Simulation summary

Formula  Symmetry  Method  Bulk modulus B0 [GPa]
HgZn₅Te₆  Cm  PBEsol  50
TiNb₂CN₂  P3̄m1  MACE-MPA-0 (machine-learned potential)  297